1. Cr/Pt(100), single adatom at a close-packed step: RPBE (remark: the same calculation in r2SCAN+rVV10 missed its lab check on metal adatoms) adsorption energy at the base of the step, with respect to an isolated atom (negative means binding) -3.953 eV
2. Ni/Ag(100), single adatom at a close-packed step: DFT (PBEsol) (remark: the same calculation in r2SCAN+rVV10 missed its lab check on metal adatoms; the adatom is metastable, as it's lower once it enters or rearranges the surface; functionals disagree on its spin) adsorption energy at the base of the step, with respect to an isolated atom (negative means binding) -3.921 eV
3. one Al adatom at the triangular-microfaceted B step of the Ru(0001) surface: RPBE (remark: the same calculation in r2SCAN+rVV10 missed its lab check on metal adatoms) adsorption energy at the base of the step, with respect to an isolated atom (negative means binding) -4.389 eV
4. a single Zr adatom at a close-packed step of Ir(100): DFT (PBEsol) (remark: the same calculation in r2SCAN+rVV10 missed its lab check on metal adatoms) adsorption energy at the base of the step, with respect to an isolated atom (negative means binding) -9.801 eV
5. a single Sb adatom at a close-packed step of W(110): DFT (PBEsol) (remark: not checked against measurements) adsorption energy at the base of the step, with respect to an isolated atom (negative means binding) -5.533 eV
6. a single W adatom at an A step (with a square microfacet) of Cu(111): RPBE (remark: the same calculation in r2SCAN+rVV10 missed its lab check on metal adatoms; the adatom is metastable, as it's lower once it enters or rearranges the surface) adsorption energy at the base of the step, with respect to an isolated atom (negative means binding) -3.670 eV
7. single Hf adatom at an A step (with a square microfacet) of Au(111): r2SCAN+rVV10 (remark: this method missed its lab check on metal adatoms; the adatom is metastable, as it's lower once it enters or rearranges the surface) adsorption energy at the base of the step, with respect to an isolated atom (negative means binding) -6.534 eV
8. a single Ag adatom at a close-packed step of Al(100): RPBE (remark: the same calculation in r2SCAN+rVV10 missed its lab check on metal adatoms) adsorption energy at the base of the step, with respect to an isolated atom (negative means binding) -2.227 eV